the reaction Mo(PhMe)2(g) + chd(g) → Mo(s) + cyclo[CH2CH2CH2CH2CHCH](g) + 7/3 C6H6(g), chd: 1,3-cyclohexadiene
functional: CCSD(T) with measured sublimation enthalpies
change in enthalpy on reaction, ΔH, at 298 K: -1.69 eV

reaction WOF4(g) + 3/2 N2H4(g) → W(s) + 3/2 N2(g) + H2O(g) + 4 HF(g)
functional: CCSD(T) with measured sublimation enthalpies
change in enthalpy on reaction, ΔH, at 298 K: -0.02 eV

reaction Cu(hfac)(vtms)(g) + 8/3 NH3(g) → Cu(s) + vtms(g) + 3/2 C2H2(g) + 2 CO(g) + 4/3 N2(g) + 6 HF(g), hfac: hexafluoroacetylacetonate, vtms: vinyltrimethylsilane, SiC5H12
functional: ωB97M-V with measured sublimation enthalpies
remark: this method missed its lab check
change in enthalpy on reaction, ΔH, at 298 K: 2.96 eV

reaction 3 RhCl(PF3)2(g) + 11/4 Si2H6(g) → Rh3Si4(s) + 6 PF3(g) + 3/2 SiCl2(g) + 33/4 H2(g)
functional: ωB97M(2) with measured sublimation enthalpies and rev-vdW-DF2's formation energy of the solid
remark: the same calculation in ωB97M-V missed its lab check
change in enthalpy on reaction, ΔH, at 298 K: -6.86 eV

reaction Ir(EtCp)(chd)(g) + 7 NH3(g) → Ir(s) + C6H6(g) + 7 HCN(g) + 25/2 H2(g), chd: 1,3-cyclohexadiene
functional: ωB97M(2) with measured sublimation enthalpies
remark: the same calculation in ωB97M-V missed its lab check
change in enthalpy on reaction, ΔH, at 298 K: 12.90 eV

reaction 1/2 [Cu(iPr-amd)]2(g) + 7/2 [AlH(CH3)2]2(g) → CuAl2(s) + Al(iPr-amd)(CH3)2(g) + 4 Al(CH3)3(g) + 7/2 H2(g), iPr-amd: N,N'-diisopropylacetamidinate
functional: ωB97M(2) with measured sublimation enthalpies and rev-vdW-DF2's formation energy of the solid
remark: the same calculation in ωB97M-V missed its lab check
change in enthalpy on reaction, ΔH, at 298 K: 0.05 eV

reaction Co(iPr-amd)2(g) + 2 SiH4(g) → CoSi2(s) + 2 CH3CH(CH3)NC(CH3)NC(CH3)CH3(g) + 5 H2(g), iPr-amd: N,N'-diisopropylacetamidinate
functional: ωB97M-V with measured sublimation enthalpies and rev-vdW-DF2's formation energy of the solid
remark: this method missed its lab check
change in enthalpy on reaction, ΔH, at 298 K: -0.76 eV

reaction NbH3Cp2(g) + 4 SiH3Cl(g) → NbSi2(s) + 2 CpH(g) + 2 SiH2Cl2(g) + 9/2 H2(g)
functional: ωB97M-V with measured sublimation enthalpies and rev-vdW-DF2's formation energy of the solid
remark: this method missed its lab check
change in enthalpy on reaction, ΔH, at 298 K: -1.33 eV

reaction NiCp(NO)(g) + 4 Al(CH3)3(g) → NiAl3(s) + AlCp(g) + HCN(g) + CO(g) + 5/2 H2(g) + 10 CH3(g)
functional: CCSD(T) with measured sublimation enthalpies and rev-vdW-DF2's formation energy of the solid
change in enthalpy on reaction, ΔH, at 298 K: 16.44 eV

reaction Pt(MeCp)(CH3)3(g) + CH3CH2OH(g) → Pt(s) + cyclo[C(CH2)CHCHCHCH](g) + CH3CHO(g) + 3 CH4(g)
functional: ωB97M(2) with measured sublimation enthalpies
remark: the same calculation in ωB97M-V missed its lab check
change in enthalpy on reaction, ΔH, at 298 K: -1.11 eV

the reaction Ru(hfac)2(CO)2(g) + 6 (CH3)2NNH2(g) → Ru(s) + 6 CH3NCH2(g) + 6 HCN(g) + 6 CO(g) + H2(g) + 12 HF(g), hfac: hexafluoroacetylacetonate
functional: ωB97M-V with measured sublimation enthalpies
remark: this method missed its lab check
change in enthalpy on reaction, ΔH, at 298 K: 5.65 eV

the reaction ScBr3(g) + 5/2 SiH3Cl(g) → ScSi(s) + 3/2 SiBr2(g) + 5/2 H2(g) + 5/2 HCl(g)
functional: ωB97M(2) with measured sublimation enthalpies and rev-vdW-DF2's formation energy of the solid
remark: the same calculation in ωB97M-V missed its lab check
change in enthalpy on reaction, ΔH, at 298 K: 4.12 eV

the reaction WOCl4(g) + 3 SiH3N(CH3)2(g) → WSi2(s) + SiCl4(g) + 2 CH3NCH2(g) + HCN(g) + CO(g) + 8 H2(g)
functional: ωB97M-V with measured sublimation enthalpies and rev-vdW-DF2's formation energy of the solid
remark: this method missed its lab check
change in enthalpy on reaction, ΔH, at 298 K: 1.97 eV

reaction Ti(CH3)Cl3(g) + 2/3 Si3H8(g) → TiSi2(s) + 2/3 H2(g) + CH4(g) + 3 HCl(g)
functional: CCSD(T) with measured sublimation enthalpies and rev-vdW-DF2's formation energy of the solid
change in enthalpy on reaction, ΔH, at 298 K: 0.15 eV

reaction Ni(Me-amd)2(g) + 4 HCOOH(g) → Ni(s) + 4 HCN(g) + 8 CO(g) + 11 H2(g), Me-amd: N,N'-dimethylacetamidinate
functional: ωB97M-V with measured sublimation enthalpies
remark: this method missed its lab check
change in enthalpy on reaction, ΔH, at 298 K: 11.18 eV

reaction 2 NiCp2(g) + 13/4 [AlH(CH3)2]2(g) → Ni2Al3(s) + 7/2 Al(CH3)3(g) + 4 CpH(g) + 5/2 CH4(g)
functional: ωB97M(2) with measured sublimation enthalpies and rev-vdW-DF2's formation energy of the solid
remark: the same calculation in ωB97M-V missed its lab check
change in enthalpy on reaction, ΔH, at 298 K: -2.10 eV

the reaction CoH(PF3)4(g) + 2 O2(g) → Co(s) + 4 POF3(g) + 1/2 H2(g)
functional: ωB97M-V with measured sublimation enthalpies
remark: this method missed its lab check
change in enthalpy on reaction, ΔH, at 298 K: -10.75 eV

reaction TaH3Cp2(g) + 4 SiH3Cl(g) → TaSi2(s) + 2 CpH(g) + 2 SiH2Cl2(g) + 9/2 H2(g)
functional: ωB97M-V with measured sublimation enthalpies and rev-vdW-DF2's formation energy of the solid
remark: this method missed its lab check
change in enthalpy on reaction, ΔH, at 298 K: -0.81 eV